Computed values

## hydrolysis of the Ti–O bond in the TiO$_{2}$ cluster model Ti(OH)$_{2}$F-OTi(OH)$_{3}$ by H2O in aqueous solution, neat H₂O, hydrolytic route, 3 added explicit H₂O
LC-ωPBE-D3(BJ)/SMD//B3LYP-D4 results
remark: this method missed its lab check; the change with temperature is unreliable; the metal has fewer neighbors than in many solids, so may react far more easily than its film; the metal may hold too few waters; ωB97M-V's barriers on metals are below measured ones; forms with a further bridge, which can be much lower, were left out
log10 of the Eyring rate per bond in s⁻¹ (80 °C, in pure water): 7.4
log10 of the Eyring rate per bond in s⁻¹ (160 °C, in pure water): 6.5

## Si-Si bond cleavage in SiH(SiH$_{3}$)$_{2}$-SiH$_{3}$ (a cluster model of silicon) by HF in aqueous solution, no added explicit water, 1 mol L⁻¹ etchant, direct reaction path bypassing any adduct
ωB97M-V/C-PCM//B3LYP-D4 results
remark: this method missed its lab check; the change with temperature is unreliable
log10 of the Eyring rate per bond in s⁻¹ (80 °C, 1 mol/L of etchant): -16.3